Computed values

hexagonal yttrium platinum indium germanide Y3PtIn3Ge2 (P-62m, No. 189) was studied in r2SCAN, where its avg. Im ε_inter for λ from 800 to 2500 nm equals 17.

Within r2SCAN, tetragonal intermetallic TaCo3 (I4/mmm, No. 139) is found to have an avg. Im ε_inter for λ from 800 to 2500 nm of 37.